DFT results

B3LYP-D4/C-PCM with no outer waters run on [Ce(C7H4O3)(H2O)6]⁺(aq), square antiprismatic, doublet, ligand bound by 1 carboxyl O and 1 phenolic O; ligand, in any protonation state: salicylate finished: Ce–O(phenolic) bond length = 2.294 Å, bond length r(Ce–O) to the ligand's carboxyl group = 2.365 Å, shortest Ce–OH2 bond length = 2.604 Å, longest Ce–O(H2O) bond = 2.664 Å